First-principles data

NH2 adsorbed on bare RuO2(110) (coverage 0.85 per nm², intact) was studied in rev-vdW-DF2, where its shortest bond from adsorbate N to surface Ru equals 1.90 Å. Within G0W0@ωB97X-D3(BJ)//ωB97X-D3(BJ), gaseous IrI(CO)2 (name: dicarbonyliodoiridium) (remark: not checked against measurements) is found to have a binding energy of occupied level 7 (counted from the highest, with levels of like energy grouped) of 12.3 eV, a binding energy of occupied level 8 (counted from the highest, with levels of like energy grouped) of 16.3 eV, a binding energy of occupied level 9 (counted from the highest, with levels of like energy grouped) of 16.7 eV, a binding energy of occupied level 10 (counted from the highest, with levels of like energy grouped) of 17.3 eV, a binding energy of occupied level 11 (counted from the highest, with levels of like energy grouped) of 19.6 eV and a binding energy of occupied level 12 (counted from the highest, with levels of like energy grouped) of 20.1 eV. An O atom (in C5H2F6O2; bonded to C, and to Si of the surface; accepting an H bond from O) of reacted hexafluoroacetylacetone (enol) (inserted into a surface Si-Si bond) on Si(100)-2×1 surface saturated with H–Si–Si–NH2 dimers, all oriented the same way within a row (at a coverage of 0.85/nm²) was studied in r2SCAN ΔSCF on r2SCAN+rVV10 geometries (remark: its lab check passed, but had no case like this; other products may be lower), where its core-level O 1s binding energy (from the vacuum level of the adsorbate-free surface, calibrated to one measured line) equals 536.41 eV. gaseous CF3CH2 (name: 2,2,2-trifluoroethyl radical) was studied in G0W0@ωB97X-D3(BJ)//ωB97X-D3(BJ) (remark: not checked against measurements), where its binding energy of occupied level 7 (counted from the highest, with levels of like energy grouped) equals 16.5 eV, its binding energy of occupied level 8 (counted from the highest, with levels of like energy grouped) equals 16.9 eV, its binding energy of occupied level 9 (counted from the highest, with levels of like energy grouped) equals 17.1 eV, its binding energy of occupied level 10 (counted from the highest, with levels of like energy grouped) equals 19.1 eV, its binding energy of occupied level 11 (counted from the highest, with levels of like energy grouped) equals 20.3 eV and its binding energy of occupied level 12 (counted from the highest, with levels of like energy grouped) equals 22.5 eV. Si-terminated Mo3Si(110) with subsurface interstitial F (F coverage 10.3 atoms/nm² (7 per cell), most weakly bound atom at its most stable subsurface site within 2.15 Å of the surface, the rest staying adsorbed) was studied in r2SCAN+rVV10 on rescaled rev-vdW-DF2 geometries (remark: the same calculation in rev-vdW-DF2 missed its lab check on pure metals; reference state: metastable, as a structure with another adatom moved lies lower), where its energy relative to F on the surface equals 4.99 eV. Within PBEsol on r2SCAN geometries, an added Ca atom in a-SiOCN (11% H) (0 charge state, average over supercells) (remark: not checked against measurements; the glass is a bond-switching model) is found to have a barrier to migrate 10 Å from its lowest site of 2.05 eV. Within r²SCAN, an O atom (neighbours Zn at 1.90 Å (which has 3 O), Zn at 1.98 Å (4 O), Zn at 2.02 Å (4 O), In at 2.44 Å (6 O); 2.45 Å from the defect) at an O vacancy (charge +2; the missing O was bonded to 4 Zn; nearest metals Zn at 2.0 Å, Zn at 2.1 Å, Zn at 2.3 Å, Zn at 2.5 Å and Zn at 3.3 Å) in amorphous In-Zn-O with In:Zn = 1:5 (remark: such values missed their lab check; a learned potential made the glass; includes a lasting rearrangement of the glass) is found to have a quadrupole coupling C_Q of ¹⁷O of -1.68 MHz and a field-gradient asymmetry η of 0.63. an O vacancy with added 2 H near the interface of SiO2 on Si(001) (model 2) (at a depth of 1.4 Å in amorphous SiO2 from interface 1) was studied in HISS (remark: one site in one model; one charge is only metastable; the passivant doesn't stay bonded at the defect; the same calculation in HSE06 missed its lab check), where its transition level above valence band of Si (+2/0) equals -1.27 eV and its transition level above valence band of Si (+1/0) equals -3.35 eV. Within r2SCAN ΔSCF on r2SCAN+rVV10 geometries, a surface Pt atom (bonded to 9 Pt, and to C of the adsorbate; 1.0 Å below the adsorbate-free surface's top heavy atom; one of 2 alike) beside the adsorbed product of the step Pt(MeCp)Me3 → C9H15Pt* + H* (Pt(MeCp)Me3 dissociates at a C-H bond of the ring's methyl) on Pt(111) slab with a p(2×2) array of O adatoms in threefold fcc positions (¼ monolayer) (at a coverage of 0.94/nm²) (remark: its lab check passed, but had no case like this; the program warned about the relaxation's electronic state; the product may have lower forms) is found to have a core-level Pt 4f7/2 binding energy (from the Fermi level, calibrated to one measured line) of 71.22 eV, a core-level Pt 4f7/2 binding-energy shift (relative to the substrate's own line) of 0.16 eV, an initial-state part of the Pt 4f7/2 shift (relative to the substrate's own line) of 0.01 eV and a final-state (screening) part of the Pt 4f7/2 shift (relative to the substrate's own line) of 0.15 eV. Within rev-vdW-DF2, the reaction AlH3(N(CH3)3)* → AlH2(N(CH3)3)* + H* on Al-terminated Al3Ti(110) precovered with 3.6 N(CH3)2 per nm² (1.4 nm² surface supercell) (remark: this method missed its lab check on clean surfaces' barriers; the layer rearranges into a higher form than its reference, and a lower one may exist; it binds differently on the clean surface) is found to have an energy of the transition state less that on the clean surface, both relative to the gas of 1.24 eV. The reaction Ti-O + H2S → Ti-SH + H-O of one molecule with one Ti-O bond in TiO2 in non-crystalline form (unreacted host alone, one representative scissile bond (2.17 Å), target Ti centre bound to 6 O, leaving-group O bound to 3 Ti at 102° and 112° to the scissile bond) was studied in r2SCAN+rVV10 (remark: a learned potential made the glass), where its Bader charge of the attacked Ti equals 2.33 e and its Bader charge of the leaving O equals -1.22 e. Ti on the Mg site in CdMg3Te4 (P-43m) (chemically ordered alloy) was studied in HSE06 (remark: this method missed its lab check on levels), where its zero phonon line (electron capture at charge +1) equals 1.65 eV, its relaxation energy (electron capture at charge +1) equals 0.31 eV, its mean phonon energy (electron capture at charge +1) equals 22 meV, its lower bound on the Huang Rhys factor (electron capture at charge +1) equals 14.0, its classical barrier to nonradiative capture (electron capture at charge +1) equals 1.43 eV and its emission peak if radiative (electron capture at charge +1) equals 1.34 eV. Vanadium on the Ti site in dititanium nitride (P42/mnm) (chemical potentials bounded by the elemental phases or spontaneous vacancy formation, competing compounds not considered) was studied in r²SCAN (remark: not checked against measurements), where its solution energy (Ti-rich, V from bulk V) equals 0.69 eV and its solution energy (N-rich, V from bulk V) equals -1.51 eV. Within CCSD(T)//ωB97X-D3(BJ), the gas-phase protolysis RuCl3F + HF → RuCl2F2 + HCl (remark: the same calculation in ωB97M-V missed its lab check on transition metals' reaction enthalpies; a ground state's spin is unsure) is found to have a reaction enthalpy at 298 K of 41.9 kJ/mol. a single Ag adatom at a B step (with a triangular microfacet) of Au(111) was studied in transition-state theory on r2SCAN+rVV10 (remark: this method missed its lab check on barriers), where its rate per path of hopping on the terrace (25 °C) equals 6.3e+10 s⁻¹. Within r²SCAN, a Ga atom (bonded to 4 O; 3.55 Å from the defect) at an O vacancy holding one H (charge -1; as H on metal; the missing O was bonded to 1 In and 2 Ga; nearest metals Ga at 1.8 Å, In at 2.4 Å, Ga at 2.8 Å, In at 3.4 Å and Ga at 3.5 Å) in a-In–Ga–Zn–O with cation ratio In:Ga:Zn = 3:2:1 (remark: such values missed their lab check; a learned potential made the glass; it may ionize in a larger cell; metals trap two of the electrons, and in HSE06 such forms are almost never as stable as charge +1) is found to have a quadrupole coupling C_Q of ⁷¹Ga of 17.7 MHz and a field-gradient asymmetry η of 0.48.